Computed values

- Cs2Sb2O5 (space group P1): r2SCAN shifted to the HSE06 gap n∞ 1.77, high-frequency dielectric constant ε∞ 3.14, refractive index at a wavelength of 589 nm 1.81, long-wavelength Δn 0.073, birefringence value (Δn) at λ = 589 nm 0.082, Abbe number (νd) 28
- Pb3GeO5 (space group P21): r2SCAN shifted to the HSE06 gap n∞ 2.21, high-frequency dielectric constant ε∞ 4.89, refractive index at a wavelength of 589 nm 2.31, long-wavelength Δn 0.069, birefringence value (Δn) at λ = 589 nm 0.083, Abbe number (νd) 17
- SrCaSi (space group P4/nmm): r2SCAN shifted to the HSE06 gap n∞ 3.16, high-frequency dielectric constant ε∞ 9.96, refractive index at a wavelength of 589 nm 3.24, long-wavelength Δn 0.037, birefringence value (Δn) at λ = 589 nm 0.038, direct absorption edge (α = 1 μm⁻¹) 0.98 eV
- Na2Pt(SeO3)2 (space group C2/m): r2SCAN shifted to the HSE06 gap n∞ 1.86, high-frequency dielectric constant ε∞ 3.45, refractive index at a wavelength of 589 nm 1.90, long-wavelength Δn 0.216, birefringence value (Δn) at λ = 589 nm 0.249, Abbe number (νd) 25
- C4H2N5NaO (space group P21/c): r2SCAN+rVV10 shifted to the HSE06 gap n∞ 1.68, high-frequency dielectric constant ε∞ 2.84, refractive index at a wavelength of 589 nm 1.72, long-wavelength Δn 0.336, birefringence value (Δn) at λ = 589 nm 0.368, Abbe number (νd) 24
- Na2Mn2OSe2 (space group I4/mmm): r2SCAN shifted to the HSE06 gap n∞ 2.27, high-frequency dielectric constant ε∞ 5.14, refractive index at a wavelength of 589 nm 2.40, long-wavelength Δn 0.019, birefringence value (Δn) at λ = 589 nm 0.040, direct absorption edge (α = 1 μm⁻¹) 3.13 eV
- CaY2H8 (space group Immm): r2SCAN shifted to the HSE06 gap n∞ 2.62, high-frequency dielectric constant ε∞ 6.84, refractive index at a wavelength of 589 nm 3.01, long-wavelength Δn 0.188, birefringence value (Δn) at λ = 589 nm 0.441, direct absorption edge (α = 1 μm⁻¹) 2.36 eV
- Rb3Mo2Cl9 (space group P63/mmc): r2SCAN+U+rVV10 shifted to the HSE06 gap n∞ 1.85, high-frequency dielectric constant ε∞ 3.42, refractive index at a wavelength of 589 nm 1.90, long-wavelength Δn 0.029, birefringence value (Δn) at λ = 589 nm 0.037, Abbe number (νd) 24